Simulation summary

Zr₂ZnN in No. 194 by r2SCAN → number of electrons in occupied 4d states per Zr atom 2.9, DOS-weighted average of E − EF over occupied Zr 4d states -2.40 eV, number of electrons in occupied 3d states per Zn atom 9.9, DOS-weighted average of E − EF over occupied Zn 3d states -6.80 eV, number of electrons in occupied 2p states per N atom 4.1, DOS-weighted average of E − EF over occupied N 2p states -5.16 eV
Hf₂Ir₃In₂ in No. 166 by r2SCAN → mean atomic volume 19 Å3/atom
C₄H₆CdN₈S₂ in No. 14 by r²SCAN + SOC → valence-band spin splitting 0.00 meV, valence-band spin-splitting coefficient α 0.00 eV Å, spin-orbit-induced spin splitting in the conduction band 0.00 meV, spin-splitting coefficient αCB 0.00 eV Å
Ta₂RhTe₆ in No. 12 by r²SCAN+rVV10 → imaginary part of the interband dielectric function at 0.5 eV 51, imaginary part of the interband dielectric function at 0.75 eV 34, imaginary part of the interband dielectric function at 1 eV 22, imaginary part of the interband dielectric function at 1.25 eV 14, imaginary part of the interband dielectric function at 1.5 eV 11, imaginary part of the interband dielectric function at 2 eV 11
Rb3VF6 in C2/m by r²SCAN+U → magnetic moment 0.2 μ_B/atom
Zr3Co4Ga2 in C2/m by r2SCAN → number of electrons in occupied 4d states per Zr atom 3.1, DOS-weighted average of E − EF over occupied Zr 4d states -2.27 eV, number of electrons in occupied 3d states per Co atom 7.9, DOS-weighted average of E − EF over occupied Co 3d states -2.18 eV, number of electrons in occupied 4s states per Ga atom 1.2, DOS-weighted average of E − EF over occupied Ga 4s states -7.46 eV
CsMgUF₆ in No. 74 by r²SCAN+U → modulus of the U atomic spin moment with SO coupling 2.41 μ_B
VMo₂CoP₄ in No. 164 by r2SCAN → number of electrons in occupied 3d states per V atom 4.1, DOS-weighted average of E − EF over occupied V 3d states -2.21 eV, number of electrons in occupied 4d states per Mo atom 5.4, DOS-weighted average of E − EF over occupied Mo 4d states -3.35 eV, number of electrons in occupied 3d states per Co atom 8.0, DOS-weighted average of E − EF over occupied Co 3d states -2.40 eV
GeSi in No. 51 by HSE06 → computed VBM–CBM gap 0.9 eV; vs measured: Si0.5Ge0.5 (alloy, amorphous): optical gap = 1.45 eV (film, hydrogenated a-Si,Ge:H, about 50 at.% Ge, glow discharge, Tauc plot)
potassium peroxide (K₂O₂) in No. 71 by r2SCAN → E_hull 0.0 meV per atom, crystal binding energy relative to isolated atoms 3.03 eV atom⁻¹, D_calc 2.42 g/cm^3; vs measured: K2O2 (Cmce): density = 2.4 g/cm³
CaHgUBr6 in P-31c by r²SCAN+rVV10 → modulus of the U atomic spin moment with SO coupling 1.79 μ_B, total spin mag. moment incl. SO coupling 1.87 μB per formula unit
CsLaMgSe₃ in No. 63 by r²SCAN+rVV10 → mean Bader effective charge QB of Cs 0.81 e, mean Bader effective charge QB of La 1.85 e, mean Bader effective charge QB of Mg 1.63 e, mean Bader effective charge QB of Se -1.43 e